Computed values

According to r²SCAN, IrZr2Si2 [No. 127] has a shear modulus of 111 GPa, a Young's modulus of 277 GPa, a Poisson ratio of 0.25, a density of 8.61 g/cm³, a hydrostatic bulk modulus of 185 GPa and a universal anisotropy index of 0.24.